Calculated properties

Au7AgPdSn3 (Imm2)
functional: HISS
calculated bandgap energy: 0.0 eV

tetragonal Fe5Mn3 (I4/mmm, #139)
functional: LDA
calculated bandgap energy: 0.0 eV

tetragonal In2AlSb3 (I4/mmm, #139), under uniaxial strain of +3% in the [110] direction
functional: PBEsol
calculated bandgap energy: 0.0 eV

orthorhombic Sr2Cu2O5 (Pbam, #55), under uniaxial strain of +1.2% in the [100] direction
functional: HSEsol
remark: doubtful
calculated bandgap energy: 0.5 eV

tetragonal IrMn (P4/mmm, #123), under +2.4% shear between [110] and [001]
functional: BEEF-vdW
calculated bandgap energy: 0.0 eV

ScHf2NbO8 (I-4m2), on the lattice of AlHf2NbO8
functional: HSE06
calculated bandgap energy: 4.6 eV

orthorhombic NbIr2Rh (Cmcm, #63)
functional: PBEsol
calculated bandgap energy: 0.0 eV

BaIrGa6 (P4/mmm)
functional: WC
calculated bandgap energy: 0.0 eV

rhombohedral Au3Cu2 (R-3m, #166), in the unit cell of Pd3Cu2
functional: HSE06
calculated bandgap energy: 0.0 eV

rhombohedral Pb3Cd2S5 (R3m, #160)
functional: r2SCAN+rVV10
calculated bandgap energy: 1.4 eV

monoclinic C22H17N (C2, #5), at a pressure of 2 GPa
functional: HSE06+D3
calculated bandgap energy: 3.6 eV

Mg2Sc2Pd3Pt9 (Fmm2)
functional: PBEsol
calculated bandgap energy: 0.0 eV

C14H12N2S4 (P-1)
functional: HISS
calculated bandgap energy: 2.0 eV

VPt7 (Fm-3m), at 4 GPa
functional: PBEsol+DMFT
calculated bandgap energy: 0.0 eV

monoclinic CF4 (carbon tetrafluoride) (C2/c, #15), at a pressure of 8 GPa
functional: RS-DDH
calculated bandgap energy: 16.8 eV

cubic NbGaF3 (Pm-3m, #221)
functional: HSE06
remark: doubtful: a missing or small moment may come from starting with too little spin, or none
calculated bandgap energy: 0.0 eV

rhombohedral ReAgF6 (R-3, #148)
functional: r²SCAN
calculated bandgap energy: 0.0 eV

trigonal Gd2CN2O2 (P-3m1, #164)
functional: PBEsol
calculated bandgap energy: 2.8 eV

orthorhombic Ni2MnFe (Pmmm, #47)
functional: vdW-DF-cx
remark: doubtful
calculated bandgap energy: 0.0 eV

tetragonal MgB2O4 (magnesium metaborate) (I4/m, #87)
functional: LDA
calculated bandgap energy: 5.1 eV

monoclinic MoVS3Se (Pm, #6), in the unit cell of HfVS3Se
functional: LDA
calculated bandgap energy: 0.0 eV

monoclinic Ba4SnGeBi4 (Cm, #8), +1.2% equibiaxial strain in (010)
functional: r²SCAN
calculated bandgap energy: 0.0 eV

cadmium silicon phosphide chalcopyrite, under uniaxial strain of -0.8% in the [110] direction
functional: r2SCAN0+SOC
calculated bandgap energy: 2.8 eV
measured: unstrained CdSiP2 (chalcopyrite, I-42d): band gap 2.1 eV (77 K, pseudodirect)

trigonal InAlPAs (P3m1, #156), under uniaxial strain of +3% in the [1-100] direction
functional: MGGAC
calculated bandgap energy: 1.8 eV

monoclinic InSe (indium monoselenide) (C2/m, #12), -1.5% equibiaxial strain in (100)
functional: optPBE-vdW
calculated bandgap energy: 0.8 eV
measured: unstrained InSe (phase not stated): band gap 1.32 eV (0 K)

MnGe4S5 (I4), spins alternating (101) planes
functional: HSE06
calculated bandgap energy: 0.8 eV

tetragonal PbHg4S5 (I-4m2, #119)
functional: HSE06
calculated bandgap energy: 0.9 eV

triclinic HfTi7O16 (P1, #1), under uniaxial strain of +1% in the [001] direction
functional: HSEsol
calculated bandgap energy: 3.9 eV

monoclinic TiSn4S8Se2 (C2/m, #12)
functional: GW (G0W0 from r2SCAN)
calculated bandgap energy: 1.1 eV

antiperovskite Y3SnC
functional: r²SCAN
calculated bandgap energy: 0.0 eV

tetragonal TaGeBi (P4/nmm, #129)
functional: SCAN
calculated bandgap energy: 0.0 eV

corundum-type V2O3 (R-3c), +1% biaxial strain in the (11-20) plane, other dimensions held
functional: r²SCAN
calculated bandgap energy: 0.0 eV
measured: unstrained V2O3 (phase not stated): band gap 0.6 eV (approximate, insulating phase below about 150 K)